First-principles data

monoclinic Ho1 O6 Sr2 Ta1 (space group P2₁/c, No. 14) was studied in HSE06 hybrid DFT, where its formation energy from the elements equals -3.29 eV atom⁻¹.